First-principles data

1. Rb3TlO3 (#14), holes: r2SCAN + SOC (remark: The holes are so heavy that they may hop rather than move in bands, which the calculation assumes) thermoelectric power at 900 K and a carrier density of 1e+18 cm⁻³ 886 μV K⁻¹, thermoelectric power at 900 K and a carrier density of 1e+19 cm⁻³ 689 μV K⁻¹, thermoelectric power at 900 K and a carrier density of 1e+20 cm⁻³ 491 μV K⁻¹, thermoelectric power at 900 K and a carrier density of 1e+21 cm⁻³ 293 μV K⁻¹
2. CsAg(NO3)2 (C2/m), electrons: r2SCAN + SOC thermoelectric power at 900 K and a carrier density of 1e+18 cm⁻³ -796 μV K⁻¹, thermoelectric power at 900 K and a carrier density of 1e+19 cm⁻³ -597 μV K⁻¹, thermoelectric power at 900 K and a carrier density of 1e+20 cm⁻³ -399 μV K⁻¹, thermoelectric power at 900 K and a carrier density of 1e+21 cm⁻³ -199 μV K⁻¹
3. ordered In0.5Al0.5Sb (#160), electrons: HSE06 + SOC thermoelectric power at 900 K and a carrier density of 1e+18 cm⁻³ -567 μV K⁻¹, thermoelectric power at 900 K and a carrier density of 1e+19 cm⁻³ -379 μV K⁻¹, thermoelectric power at 900 K and a carrier density of 1e+20 cm⁻³ -210 μV K⁻¹, thermoelectric power at 900 K and a carrier density of 1e+21 cm⁻³ -99 μV K⁻¹
4. ordered GeTe0.5Se0.5 (#166), electrons: r2SCAN + SOC (remark: The undoped crystal's own electrons and holes change the coefficient by 10 μV/K or more up to 10¹⁸ per cm³ at 300 K, up to 10¹⁹ at 600 K and up to 10²⁰ at 900 K, and the second set's often at heavier doping and lower temperature too. Those values, of which some even have their sign reversed, hang on the gap, and on giving electrons and holes the same relaxation time. r2SCAN usually makes a gap too narrow. HSE06 gives these bands a gap of 0.44 eV) thermoelectric power at 900 K and a carrier density of 1e+18 cm⁻³ 33 μV K⁻¹, thermoelectric power at 900 K and a carrier density of 1e+19 cm⁻³ -87 μV K⁻¹, thermoelectric power at 900 K and a carrier density of 1e+20 cm⁻³ -341 μV K⁻¹, thermoelectric power at 900 K and a carrier density of 1e+21 cm⁻³ -204 μV K⁻¹
5. KSbP2S6 (#4), holes: HSE06 + SOC thermoelectric power at 900 K and a carrier density of 1e+18 cm⁻³ 779 μV K⁻¹, thermoelectric power at 900 K and a carrier density of 1e+19 cm⁻³ 581 μV K⁻¹, thermoelectric power at 900 K and a carrier density of 1e+20 cm⁻³ 384 μV K⁻¹, thermoelectric power at 900 K and a carrier density of 1e+21 cm⁻³ 195 μV K⁻¹
6. ZrPtGe (Pnma), holes: r2SCAN + SOC (remark: The undoped crystal's own electrons and holes change the coefficient by 10 μV/K or more up to 10²⁰ per cm³ at 300 K, up to 10²¹ at 600 K and up to 10²¹ at 900 K, and the second set's often at heavier doping and lower temperature too. Those values, of which some even have their sign reversed, hang on the overlap, and on giving electrons and holes the same relaxation time. HSE06 gives these bands no gap) thermoelectric power at 900 K and a carrier density of 1e+18 cm⁻³ -21 μV K⁻¹, thermoelectric power at 900 K and a carrier density of 1e+19 cm⁻³ -20 μV K⁻¹, thermoelectric power at 900 K and a carrier density of 1e+20 cm⁻³ -10 μV K⁻¹, thermoelectric power at 900 K and a carrier density of 1e+21 cm⁻³ 63 μV K⁻¹
7. BaTiSe3 (#194), holes: HSE06 + SOC thermoelectric power at 900 K and a carrier density of 1e+18 cm⁻³ -11 μV K⁻¹, thermoelectric power at 900 K and a carrier density of 1e+19 cm⁻³ -7 μV K⁻¹, thermoelectric power at 900 K and a carrier density of 1e+20 cm⁻³ 30 μV K⁻¹, thermoelectric power at 900 K and a carrier density of 1e+21 cm⁻³ 134 μV K⁻¹
8. Na(H3PO4)(HSO4) (#4), electrons: HSE06 + SOC thermoelectric power at 900 K and a carrier density of 1e+18 cm⁻³ -553 μV K⁻¹, thermoelectric power at 900 K and a carrier density of 1e+19 cm⁻³ -356 μV K⁻¹, thermoelectric power at 900 K and a carrier density of 1e+20 cm⁻³ -171 μV K⁻¹